DFT results

Ti3WIr2 in P4/mmm / DFT (r2SCAN) (remark: elastically unstable) / C11: 252 GPa / C12: 272 GPa / C13: 157 GPa / C33: 374 GPa / C44: 89.1 GPa / C66: 94.2 GPa
Ba2Mg3H10 in C2/m / DFT (r2SCAN) / C46: 0.6 GPa
Zr3GeSi in Cmmm / DFT (r2SCAN) / C11: 252 GPa / C12: 85.4 GPa / C13: 86.8 GPa / C22: 243 GPa / C23: 88.8 GPa / C33: 195 GPa
Nd2W3O12 (neodymium tungstate) in #15 / DFT (r2SCAN) / C11: 130 GPa / C12: 34.3 GPa / C13: 47.0 GPa / C22: 118 GPa / C23: 49.5 GPa / C33: 126 GPa
SbS2 in #12 / r²SCAN+rVV10 / C46: 1.4 GPa
NiWO4 (nickel tungstate) in #14 / r²SCAN+U / C11: 266 GPa / C12: 145 GPa / C13: 125 GPa / C22: 252 GPa / C23: 160 GPa / C33: 350 GPa
V5Ni4P4 in #87 / DFT (r2SCAN) / C16: -4.4 GPa
C8H5F in P21 / r²SCAN+rVV10 / C11: 14.0 GPa / C12: 5.8 GPa / C13: 6.7 GPa / C22: 15.6 GPa / C23: 10.4 GPa / C33: 22.7 GPa
Ta4N5 in #87 / DFT (r2SCAN) / C11: 588 GPa / C12: 145 GPa / C13: 153 GPa / C33: 755 GPa / C44: 142 GPa / C66: 176 GPa
La4Ga3Ge in #25 / DFT (r2SCAN) / C11: 98.0 GPa / C12: 30.1 GPa / C13: 26.5 GPa / C22: 95.8 GPa / C23: 37.0 GPa / C33: 95.1 GPa
Cu2GaSe2S in #9 / DFT (r2SCAN) / C44: 21.1 GPa / C55: 24.0 GPa / C66: 33.2 GPa / C15: 9.8 GPa / C25: -10.8 GPa / C35: -2.4 GPa
Y3MgRhIr2In2 in #38 / DFT (r2SCAN) / C44: 30.2 GPa / C55: 48.7 GPa / C66: 53.1 GPa
C13H15NO3 in P-1 / r²SCAN+rVV10 / C11: 22.8 GPa / C12: 10.7 GPa / C13: 13.8 GPa / C22: 22.6 GPa / C23: 9.8 GPa / C33: 18.1 GPa
Ti6AuZn in Pm-3 / DFT (r2SCAN) / C11: 233 GPa / C12: 77.1 GPa / C44: 62.8 GPa
BaMnF4 (barium manganese fluoride) in #36 / r²SCAN+U / C11: 143 GPa / C12: 39.5 GPa / C13: 59.2 GPa / C22: 67.1 GPa / C23: 39.7 GPa / C33: 68.6 GPa
Cu8Al2Si in #12 / DFT (r2SCAN) / C46: 8.3 GPa
YRu2P2 in I4/mmm / DFT (r2SCAN) / C11: 347 GPa / C12: 133 GPa / C13: 94.8 GPa / C33: 238 GPa / C44: 94.6 GPa / C66: 158 GPa
Sr2Cu3InGa4 in #115 / DFT (r2SCAN) / C11: 119 GPa / C12: 24.0 GPa / C13: 53.9 GPa / C33: 101 GPa / C44: 42.1 GPa / C66: 27.6 GPa
CoF3 in C2/c / r²SCAN+U / C44: 54.9 GPa / C55: 59.0 GPa / C66: 19.4 GPa / C15: 29.5 GPa / C25: -27.0 GPa / C35: 0.3 GPa
GeNb3S6 in #193 / DFT (r2SCAN) / C11: 182 GPa / C12: 48.6 GPa / C13: 22.9 GPa / C33: 100 GPa / C44: 36.0 GPa
Ta3Nb4Zn in #123 / DFT (r2SCAN) / C11: 236 GPa / C12: 167 GPa / C13: 145 GPa / C33: 242 GPa / C44: 41.1 GPa / C66: 65.9 GPa
VW5Ir6 in #71 / DFT (r2SCAN) / C44: 229 GPa / C55: 301 GPa / C66: 231 GPa
ScRhIn5 in #123 / DFT (r2SCAN) / C11: 142 GPa / C12: 43.3 GPa / C13: 61.5 GPa / C33: 131 GPa / C44: 33.2 GPa / C66: 30.1 GPa
LaAuAs in #156 / DFT (r2SCAN) / C11: 172 GPa / C12: 68.7 GPa / C13: 53.7 GPa / C33: 109 GPa / C44: 50.0 GPa / C14: -15.8 GPa